First-principles data

- surface reaction Mo(NH2)I(ads) + H(ads) → Mo(NH2)(ads) + HI(ads) on Mo/N-terminated β-Mo2N(001): rev-vdW-DF2 (remark: this method puts whole depositions too far uphill; the program warned about an electronic state) ΔE of reaction with adsorbates at infinite separation 2.48 eV
- a-In–Ga–Zn–O with cation ratio In:Ga:Zn = 3:2:1, In atom (with a share of the trapped electrons; neighbours O at 2.16, 2.18, 2.20, 2.22 and 2.33 Å; nearest metal Zn at 3.13 Å; 1.8 Å from the defect) at an O vacancy (charge 0; the missing O was bonded to 2 In and 1 Ga; nearest metals In at 1.7 Å, In at 1.8 Å, Ga at 2.4 Å, In at 3.0 Å and Ga at 3.4 Å): r²SCAN ΔSCF (remark: not checked against measurements; a learned potential made the glass) ΔBE(In 3d) relative to the In mean in the defect-free film -0.32 eV
- platinum silicide (PtSi) (space group Pnma, No. 62), silicon atoms randomly occupying platinum lattice sites, concentration 6% on the platinum sublattice, 3.0 per 100 sites overall, frozen ions, orientationally averaged: PBEsol + Kubo-Greenwood (remark: not checked against measurements; the perfect host distorts too; part may come from the host's own distortion; many defects may have changed form on relaxing) ρ_res 99.0 μΩ-cm, ρ_res/c (c = defect concentration) 33 μΩ cm per % of sites
- gaseous CHFCl2⁻, doublet, in loosely held pieces, anion of: dichlorofluoromethane: ωB97X-D3(BJ) net Hirshfeld spin population at the H site 0.04, net Hirshfeld spin population at the F site 0.11, lowest integrated spin density on a single Cl atom (Hirshfeld partitioning) 0.01, max. Hirshfeld spin on any one Cl atom 0.14